Calculated properties

## amorphous SiO<sub>2</sub> functionalized with 4.1 Si-CH<sub>3</sub> groups per square nanometer, reaction aniline → NHPh* + H* (by N-H scission, opening one of the surface's Si-O bonds), A = 1.45 nm² per cell
HSE06-D3(BJ)//r2SCAN+rVV10 results
remark: r2SCAN+rVV10 missed its lab check on barriers; may include the release of crowding strain; one patch of a glass that a learned potential made; the saddle covers only part of the step; the slab may have a lower form
E<sub>TS</sub> − E<sub>IS</sub>, with the adsorbed state as initial state (IS): 1.24 eV
transition-state level, with the zero of energy at the separated reactants: 0.31 eV

## Si(111) capped by a monolayer of H, one on each topmost Si, etch step (*Si)3SiCl + Cl2(g) → (*Si)2SiCl2 + *SiCl (Cl2 breaking the Si-Si back bond), surface area of 1.15 nm² per cell
RPBE//r2SCAN+rVV10 results
remark: r2SCAN+rVV10 missed its lab check on barriers; a lower path may exist
forward activation barrier starting from the adsorbed reactant: 1.09 eV
relative energy of the transition state, with the separated reactants as zero: 1.25 eV
overall activation energy, taken as the largest climb from any state to a later one: 1.25 eV